First-principles data

LDA run on Ag2CuIn [Pmmm] finished: mean density of states in a window of roughly ±0.2 eV centred on E_F = 0.287 states/eV per atom, mean carrier speed at the Fermi energy = 11.55 10⁵ m/s
OFR2 run on NbIr3 [Pm-3m] finished: mean density of states in a window of roughly ±0.2 eV centred on E_F = 0.380 states/eV per atom, mean carrier speed at the Fermi energy = 6.249 10⁵ m/s
r²SCAN run on VW [Cmmm] finished: mean density of states in a window of roughly ±0.2 eV centred on E_F = 0.913 states/eV per atom, mean carrier speed at the Fermi energy = 4.974 10⁵ m/s, ħω_p (directional average) = 7.162 eV, ρ × λ (directional average) = 5.945 10⁻¹⁶ Ω m²
HSE06 run on TaMoIr2 [Cmmm] finished: mean density of states in a window of roughly ±0.2 eV centred on E_F = 0.579 states/eV per atom, mean carrier speed at the Fermi energy = 6.364 10⁵ m/s